{"compound": "InLa3Mg2(110) surface", "space_group": "P4/mmm, #123", "system": "8.3 Å slab", "method": "hybrid DFT (HSE06)", "WF [eV]": 3.25}
{"compound": "Ca2GaSi", "space_group": "Amm2", "system": "(010) surface, 13.2 Å film", "method": "MS-B86bl", "WF [eV]": 3.25}
{"compound": "Ag5Pt6(100) surface", "space_group": "C2/m, #12", "system": "14.7 Å slab", "method": "hybrid DFT (HSE06)", "WF [eV]": 5.27}
{"compound": "TiSiGe", "space_group": "Fdd2", "system": "(010) surface, 10.8 Å film", "method": "DFT (LDA)", "WF [eV]": 4.20}
{"compound": "Hf4BiAsP2", "space_group": "P-6m2", "system": "(11-20) surface, 5.6 Å film", "method": "DFT (r2SCAN)", "WF [eV]": 4.07}
{"compound": "SnAgSb(110) surface", "space_group": "F-43m, #216", "system": "11.9 Å slab", "method": "DFT (r2SCAN)", "remark": "doubtful", "WF [eV]": 4.42}
{"compound": "PdPb2", "system": "(100) film, about 14 Å thick, with Sn for the outermost Pb", "method": "TM", "WF [eV]": 4.26}
{"compound": "AlCo2Si(110) surface", "space_group": "Fm-3m, #225", "system": "3.9 Å slab", "method": "BEEF-vdW", "WF [eV]": 5.05}
{"compound": "Hf2MoSi2", "space_group": "P4/mbm", "system": "(100) surface, 6.6 Å film", "method": "DFT (r2SCAN)", "WF [eV]": 4.09}
{"compound": "Sc3AsTe(010) surface", "space_group": "P2_1/m, #11", "system": "7.9 Å slab", "method": "DFT (LDA)", "WF [eV]": 3.35}
{"compound": "Y2MnGa3", "space_group": "P63/mmc", "system": "(10-10) surface, 14.3 Å film", "method": "DFT-PBEsol", "WF [eV]": 3.12}
{"compound": "CrNb5(010) surface", "space_group": "Cmmm, #65", "system": "13.4 Å slab", "method": "hybrid DFT (HSE06)", "WF [eV]": 4.64}